According to ωB97X-D3(BJ), gaseous CHFClI (name: chlorofluoroiodomethane) has a C–H separation of 1.086 Å, a C–F separation of 1.353 Å, a C–Cl separation of 1.754 Å, a C–I separation of 2.126 Å, a θ(Cl–C–F) of 110 deg and a θ(Cl–C–H) of 109 deg.
At the ωB97X-D3(BJ) level, the transition state of the gas-phase abstraction Mo(PhEt)2 + OH → Mo(cyclo[C(CHCH3)CHCHCHCHCH])(PhEt) + H2O (doublet path; PhEt: ethylbenzene) shows a breaking C–H bond length of 1.29 Å, a Mayer bond order of the breaking C–H bond of 0.56, an interatomic distance R(O-H) of the incipient bond of 1.35 Å and a Mayer bond order of the incipient O···H bond of 0.42.
According to ωB97X-D3(BJ), the transition state of the gas-phase abstraction Ru(C6H6)(chd) + Cl → Ru(cyclo[CH2CHCHCHCHCH])(C6H6) + HCl (doublet path; chd: 1,3-cyclohexadiene) has a breaking C–H bond length of 1.35 Å, a Mayer bond order of the breaking C–H bond of 0.47, an interatomic distance R(Cl-H) of the incipient bond of 1.60 Å and a Mayer bond order of the incipient Cl···H bond of 0.48.
At the ωB97X-D3(BJ) level, gaseous CHClBr2⁺ (doublet, rearranged, cation of: dibromochloromethane) shows a C–H separation of 1.085 Å, a C–Cl separation of 1.694 Å and a minimum interatomic separation between C and Br of 1.941 Å.
According to ωB97X-D3(BJ), the gas-phase abstraction Ir(MeCp)(chd) + H → Ir(cyclo[CH2CHCHCHCHCH])(MeCp) + H2 (chd: 1,3-cyclohexadiene) has a d(C-H) for the reacting bond of reactant 1 of 1.11 Å, a Mayer's bond order for the reacting carbon-hydrogen bond in the first-listed reactant of 0.93, a q_Hirshfeld(Ir) in the first reactant of 0.15 e and a Hirshfeld atomic charge of the carbon at the reaction centre in the first reactant of -0.08 e.
According to ωB97X-D3(BJ), the gas-phase abstraction Ru(EtCp)(dmpd) + OH → Ru(cyclo[C(CHCH3)CHCHCHCH])(dmpd) + H2O (dmpd: 2,4-dimethylpentadienyl) has a d(C-H) for the reacting bond of reactant 1 of 1.10 Å, a Mayer's bond order for the reacting carbon-hydrogen bond in the first-listed reactant of 0.94, a q_Hirshfeld(Ru) in the first reactant of 0.34 e and a Hirshfeld atomic charge of the carbon at the reaction centre in the first reactant of -0.07 e.
At the ωB97X-D3(BJ) level, the product complex of the gas-phase abstraction Rh(acac)3 + OH → Rh(CH3C(O)CHC(CH2)O)(acac)2 + H2O (doublet; acac: acetylacetonate) shows a C-H bond length (bond that breaks during the reaction) of 3.95 Å, a Mayer bond order (MBO) of the C–H bond cleaved during the reaction of 0.00, a separation of the oxygen and hydrogen atoms between which the reaction forms a bond of 0.97 Å and a MBO of the O–H bond that forms in the reaction of 0.99.
At the ωB97X-D3(BJ) level, the gas-phase oxidative addition Pt(CH3)2(cod) + CH4 → PtH(CH3)3(cod) (cod: 1,5-cyclooctadiene) (remark: the path may end in a higher isomer of the product) shows a C···H distance for the cleaved bond in the product of 3.74 Å, a product Mayer bond order for the broken carbon–hydrogen bond of 0.12, a length of the newly formed Pt–C bond in the product of 2.16 Å, a Mayer bond order of the product's new platinum–carbon bond of 0.81, a length of the newly formed Pt–H bond in the product of 1.61 Å and a Mayer bond order of the product's new platinum–hydrogen bond of 0.74.
According to ωB97X-D3(BJ), the transition state of the gas-phase abstraction Ir(MeCp)(cod) + H → Ir(cyclo[CH2CH2CHCHCH2CHCHCH])(MeCp) + H2 (doublet path; cod: 1,5-cyclooctadiene) has a breaking C–H bond length of 1.30 Å, a Mayer bond order of the breaking C–H bond of 0.53, a forming H-H bond distance of 1.00 Å and a Mayer BO (H-H, forming) of 0.43.
At the ωB97X-D3(BJ) level, the gas-phase abstraction Si(CH3)3(N(CH3)2) + OH → Si(CH3)3(N(CH2)(CH3)) + H2O shows a d(C-H) for the reacting bond of reactant 1 of 1.10 Å, a Mayer's bond order for the reacting carbon-hydrogen bond in the first-listed reactant of 0.96 and a Hirshfeld atomic charge of the carbon at the reaction centre in the first reactant of -0.07 e.
At the ωB97X-D3(BJ) level, gaseous CH2⁺ (doublet, cation of: methylene) shows a r(C-H) (center to ligand) of 1.099 Å and a θ_H-C-H of 141 deg.
At the PBE0-D3(BJ) level, gaseous CH3F shows a r(C-H) between the central atom and the ligand of 1.091 Å, a r(C-F) between the central atom and the ligand of 1.378 Å, an intrinsic atomic orbital charge on the central C of -0.20 e and a q(C) of the central atom from Bader analysis of 0.60 e.
At the ωB97X-D3(BJ) level, the reactant complex of the gas-phase abstraction Ir(MeCp)(cod) + H → Ir(cyclo[CH2CH2CHCHCH2CHCHCH])(MeCp) + H2 (doublet; cod: 1,5-cyclooctadiene) shows a C-H bond length (bond that breaks during the reaction) of 1.10 Å, a Mayer bond order (MBO) of the C–H bond cleaved during the reaction of 0.94, an internuclear distance R(H–H) of the bond created by the reaction of 5.16 Å and a Mayer bond index for the H-H bond formed by the reaction of 0.00.
According to ωB97X-D3(BJ), the reactant complex of the gas-phase abstraction Zn(C2H5)2 + OH → Zn(CH3CH)(C2H5) + H2O (doublet) has a C-H bond length (bond that breaks during the reaction) of 1.10 Å, a Mayer bond order (MBO) of the C–H bond cleaved during the reaction of 0.95, a separation of the oxygen and hydrogen atoms between which the reaction forms a bond of 2.80 Å and a MBO of the O–H bond that forms in the reaction of 0.00.
According to PBE0-D3(BJ), gaseous CHCOH has a d_C-H of 1.06 Å, a C-C distance of 1.20 Å, a d_C-O of 1.30 Å and a d_O-H of 0.96 Å.
At the ωB97X-D3(BJ) level, the product complex that precedes separation into CH₂CH₂SH and Si(OH)(OSiH₃)₃ in the vapor-phase CH₃CH₂SH + Si(O)(OSiH₃)₃ reaction (doublet; second reactant: a molecular model of a non-bridging oxygen, which is an Si-O radical; surface modeled: silica) shows a C-H bond length (bond that breaks during the reaction) of 3.10 Å, a Mayer bond order (MBO) of the C–H bond cleaved during the reaction of 0.00, a separation of the oxygen and hydrogen atoms between which the reaction forms a bond of 0.97 Å and a MBO of the O–H bond that forms in the reaction of 0.89.
At the ωB97X-D3(BJ) level, the transition state of the gas-phase abstraction Rh(C2H4)2(acac) + OH → Rh(CH3C(O)CHC(CH2)O)(C2H4)2 + H2O (doublet path; acac: acetylacetonate) shows a breaking C–H bond length of 1.20 Å, a Mayer bond order of the breaking C–H bond of 0.70, an interatomic distance R(O-H) of the incipient bond of 1.35 Å and a Mayer bond order of the incipient O···H bond of 0.34.
At the ωB97X-D3(BJ) level, the reactant complex of the gas-phase abstraction Ru(EtCp)(dmpd) + H → Ru(CH3C(CH2)CHC(CH2)CH2)(EtCp) + H2 (doublet; dmpd: 2,4-dimethylpentadienyl) shows a C-H bond length (bond that breaks during the reaction) of 1.10 Å, a Mayer bond order (MBO) of the C–H bond cleaved during the reaction of 0.95, an internuclear distance R(H–H) of the bond created by the reaction of 2.39 Å and a Mayer bond index for the H-H bond formed by the reaction of 0.00.
According to ωB97X-D3(BJ), the gas-phase abstraction Ru(EtCp)2 + OH → Ru(cyclo[C(CH2CH2)CHCHCHCH])(EtCp) + H2O has a d(C-H) for the reacting bond of reactant 1 of 1.10 Å, a Mayer's bond order for the reacting carbon-hydrogen bond in the first-listed reactant of 0.97, a q_Hirshfeld(Ru) in the first reactant of 0.30 e and a Hirshfeld atomic charge of the carbon at the reaction centre in the first reactant of -0.12 e.
At the PBE0-D3(BJ) level, gaseous CH2I2 shows a r(C-H) between the central atom and the ligand of 1.083 Å, a r(C-I) between the central atom and the ligand of 2.122 Å, an intrinsic atomic orbital charge on the central C of -0.60 e and a q(C) of the central atom from Bader analysis of -0.34 e.
At the ωB97X-D3(BJ) level, gaseous CHFI (name: fluoroiodomethyl radical) shows a C–H separation of 1.086 Å, a C–F separation of 1.333 Å, a C–I separation of 2.054 Å, a θ(F–C–H) of 114 deg, a θ(F–C–I) of 116 deg and a θ(H–C–I) of 118 deg.
At the PBE0-D3(BJ) level, gaseous SiF2(CH3)2 shows a d_C-H of 1.09 Å, a d_Si-C of 1.84 Å and a d_Si-F of 1.60 Å.
At the ωB97X-D3(BJ) level, the gas-phase reaction HN(CH3)2 + Si(O)(OSiH3)3 → CH3NHCH2 + Si(OH)(OSiH3)3 (second reactant: a molecular model of a non-bridging oxygen, which is an Si-O radical; surface modeled: silica) shows a d(C-H) for the reacting bond of reactant 1 of 1.10 Å, a Mayer's bond order for the reacting carbon-hydrogen bond in the first-listed reactant of 0.97 and a Hirshfeld atomic charge of the carbon at the reaction centre in the first reactant of -0.08 e.
At the ωB97X-D3(BJ) level, the gas-phase abstraction Ru(CH2CHCHCH2)(PhEt) + H → Ru(cyclo[C(CH2CH2)CHCHCHCHCH])(CH2CHCHCH2) + H2 (PhEt: ethylbenzene) shows a d(C-H) for the reacting bond of reactant 1 of 1.10 Å, a Mayer's bond order for the reacting carbon-hydrogen bond in the first-listed reactant of 0.97, a q_Hirshfeld(Ru) in the first reactant of 0.32 e and a Hirshfeld atomic charge of the carbon at the reaction centre in the first reactant of -0.12 e.